{"formula": "elementary step CH3CH* + * → CH3* + CH* on Ru(10-11)", "xc": "RPBE//rev-vdW-DF2", "activation barrier from the adsorbed reactant [eV]": 1.00}
{"formula": "reaction Cu(acac)2* → Cu(CH3C(O)CHC(CH2)O)(acac)* + H* on Al-terminated θ-CuAl2(001) precovered with 2.7 C2H5 per nm²", "case": "1.83 nm² cell, acac: acetylacetonate", "xc": "r²SCAN+rVV10//rev-vdW-DF2", "remark": "the same calculation in rev-vdW-DF2 missed its lab check on clean surfaces' barriers; the surface itself rearranges; a bond is so stretched that an adsorbate may be little more than its pieces; it may split as it lands", "activation barrier from the adsorbed reactant [eV]": 0.85}
{"formula": "formation of 2 NH2* from N2H4* on Rh(111) at a precoverage of 3.0 CH2CHCH2 nm⁻²", "case": "lateral cell area: 1.01 nm²", "xc": "optB88-vdW//rev-vdW-DF2", "remark": "the same calculation in rev-vdW-DF2 missed its lab check on clean surfaces' barriers", "activation barrier from the adsorbed reactant [eV]": 0.33, "reverse activation barrier from the separately adsorbed products [eV]": 1.72, "energy of the transition state less that on the clean surface, both relative to the gas [eV]": 0.49}
{"formula": "reaction SiN(C(CH3)(NCH3))(CH3)* → Me-amd* + Si* on Ru/Si-terminated CsCl-type RuSi(110)", "case": "Me-amd: N,N'-dimethylacetamidinate", "xc": "rev-vdW-DF2", "remark": "this method missed its lab check; the barrier may be far too high, as the path may not begin at the reactant's lowest pose", "activation barrier from the adsorbed reactant [eV]": 0.35}